| Crystal | System | Theory | Remark | Segregation energy relative to a substitutional site in bulk TiSi$_2$ (negative = favorable segregation) [eV] |
|---|---|---|---|---|
| Sb substituting for Si at the (113) twin boundary in C54 TiSi2 | substituting for Si 2.1 Å from the boundary plane, one solute atom per 0.72 nm², with a the shortest axis and c the longest | r2SCAN meta-GGA | not checked against measurements | -0.23 |